Simulation summary

We ran harmonic transition-state theory on r2SCAN+rVV10//rev-vdW-DF2 on the reaction SiHN(CH3)2* → N(CH3)2* + SiH* on Si-terminated ZrSi2(021) (axes c < a < b) (remark: the same calculation in rev-vdW-DF2 missed its lab check on barriers) and found that its log10 of the forward rate constant in s⁻¹ (200 °C) is 7.8, its log10 of the forward rate constant in s⁻¹ (300 °C) is 8.5, its log10 of the forward rate constant in s⁻¹ (400 °C) is 9.1 and its log10 of the backward rate constant in s⁻¹ (300 °C, per site at unit coverages) is 1.8. We ran harmonic transition-state theory on rev-vdW-DF2 on the step in which adsorbed CH₃ and adsorbed O react to give adsorbed CH₂ and adsorbed OH on Rh(211) (remark: this method missed its lab check on barriers) and found that its log10 of the forward rate constant in s⁻¹ (200 °C, per site at unit coverages) is 1.8, its log10 of the forward rate constant in s⁻¹ (300 °C, per site at unit coverages) is 3.6, its log10 of the forward rate constant in s⁻¹ (400 °C, per site at unit coverages) is 4.9 and its log10 of the backward rate constant in s⁻¹ (300 °C, per site at unit coverages) is 2.1. We ran harmonic transition-state theory on r2SCAN+rVV10//rev-vdW-DF2 on the reaction Ti(HN(CH3)2)N* → TiN* + HN(CH3)2* on N/Ti-terminated TiN(100) (remark: the same calculation in rev-vdW-DF2 missed its lab check on barriers) and found that its log10 of the forward rate constant in s⁻¹ (200 °C) is 5.2, its log10 of the forward rate constant in s⁻¹ (300 °C) is 6.4, its log10 of the forward rate constant in s⁻¹ (400 °C) is 7.2 and its log10 of the backward rate constant in s⁻¹ (300 °C, per site at unit coverages) is 9.9. When the transfer of one hydrogen atom from a ligand of adsorbed Mo(acac)3 onto the Mo(110) surface to leave adsorbed Mo(CH₃C(O)CC(CH₃)O)(acac)2 (acac: acetylacetonate) is calculated with harmonic transition-state theory on rev-vdW-DF2 (remark: this method missed its lab check on barriers), the log10 of the forward rate constant in s⁻¹ (200 °C) is 7.8, the log10 of the forward rate constant in s⁻¹ (300 °C) is 8.9, the log10 of the forward rate constant in s⁻¹ (400 °C) is 9.7, the log10 of the backward rate constant in s⁻¹ (300 °C, per site at unit coverages) is 4.9 and the log10 of the reaction probability per collision from the gas (300 °C) is 0.0. We ran harmonic transition-state theory on r2SCAN+rVV10//rev-vdW-DF2 on the reaction dmpd* + O* → CH3C(CH2)CC(CH2)CH3* + OH* on Ru(10-11) (dmpd: 2,4-dimethylpentadienyl) (remark: the same calculation in rev-vdW-DF2 missed its lab check on barriers) and found that its log10 of the forward rate constant in s⁻¹ (200 °C, per site at unit coverages) is -1.2, its log10 of the forward rate constant in s⁻¹ (300 °C, per site at unit coverages) is 1.3, its log10 of the forward rate constant in s⁻¹ (400 °C, per site at unit coverages) is 3.2 and its log10 of the backward rate constant in s⁻¹ (300 °C, per site at unit coverages) is 2.0. We ran harmonic transition-state theory on optB88-vdW//rev-vdW-DF2 on the step c-[CH₂CH₂CH₂CH₂CH](ad) → c-[CH₂CH₂CH₂CHCH](ad) + H(ad) on the Si-terminated (112) facet of tetragonal-phase MoSi₂ (remark: the same calculation in rev-vdW-DF2 missed its lab check on barriers; the barrier may be too low, as DFT didn't follow the whole path) and found that its log10 of the forward rate constant in s⁻¹ (200 °C) is -3.3, its log10 of the forward rate constant in s⁻¹ (300 °C) is -0.5, its log10 of the forward rate constant in s⁻¹ (400 °C) is 1.6 and its log10 of the backward rate constant in s⁻¹ (300 °C, per site at unit coverages) is 1.1. We ran harmonic transition-state theory on optB88-vdW//rev-vdW-DF2 on Ru(C₂H₅)Cl₃(ads) → RuCl₃(ads) + C₂H₅(ads) on RuAl(100) with Al termination (remark: the same calculation in rev-vdW-DF2 missed its lab check on barriers) and found that its log10 of the forward rate constant in s⁻¹ (200 °C) is -0.1, its log10 of the forward rate constant in s⁻¹ (300 °C) is 2.4 and its log10 of the forward rate constant in s⁻¹ (400 °C) is 4.1. We ran harmonic transition-state theory on r2SCAN+rVV10//rev-vdW-DF2 on NO* dissociation to N* + O* over the Si-terminated C54-TiSi₂(111) slab (remark: the same calculation in rev-vdW-DF2 missed its lab check on barriers) and found that its log10 of the forward rate constant in s⁻¹ (200 °C) is 12.3, its log10 of the forward rate constant in s⁻¹ (300 °C) is 12.4, its log10 of the forward rate constant in s⁻¹ (400 °C) is 12.5 and its log10 of the backward rate constant in s⁻¹ (300 °C, per site at unit coverages) is -16.4. We ran harmonic transition-state theory on r2SCAN+rVV10//rev-vdW-DF2 on the reaction Al(C2H5)2F* → Al(C2H5)F* + C2H5* on Al/Rh-terminated RhAl(110) (remark: the same calculation in rev-vdW-DF2 missed its lab check on barriers) and found that its log10 of the forward rate constant in s⁻¹ (200 °C) is 11.9, its log10 of the forward rate constant in s⁻¹ (300 °C) is 12.1, its log10 of the forward rate constant in s⁻¹ (400 °C) is 12.3, its log10 of the backward rate constant in s⁻¹ (300 °C, per site at unit coverages) is 10.7 and its log10 of the reaction probability per collision from the gas (300 °C) is 0.0. We ran harmonic transition-state theory on RPBE//rev-vdW-DF2 on the reaction Mo(HCl)(NH)Cl3* → Mo(NH)Cl3* + HCl* on Mo/N-terminated β-Mo2N(001) (remark: only an estimate, as no saddle converged) and found that its log10 of the forward rate constant in s⁻¹ (200 °C) is 11.0, its log10 of the forward rate constant in s⁻¹ (300 °C) is 11.4 and its log10 of the forward rate constant in s⁻¹ (400 °C) is 11.6. When I transfer from adsorbed SiI₃N(C(CH₃)(NCH(CH₃)₂))(CH(CH₃)₂) to the Co/Si-terminated CoSi(100) surface (forming SiI₂N(C(CH₃)(NCH(CH₃)₂))(CH(CH₃)₂)* and I*) is calculated with harmonic transition-state theory on rev-vdW-DF2 (remark: this method missed its lab check on barriers; an adsorbate has partly split; a lower, chelated state may have been missed; only an estimate, as no saddle converged), the log10 of the forward rate constant in s⁻¹ (200 °C) is 11.1, the log10 of the forward rate constant in s⁻¹ (300 °C) is 11.3 and the log10 of the forward rate constant in s⁻¹ (400 °C) is 11.4. We ran harmonic transition-state theory on RPBE//rev-vdW-DF2 on C₂H₆ fragmentation from the adsorbed state to give 2 CH₃* on Si-terminated, (210)-oriented TiSi (cell edges b < c < a) (remark: the reactant is unbound in this method, so this means little) and found that its log10 of the forward rate constant in s⁻¹ (200 °C) is -17.2, its log10 of the forward rate constant in s⁻¹ (300 °C) is -12.1 and its log10 of the forward rate constant in s⁻¹ (400 °C) is -8.6.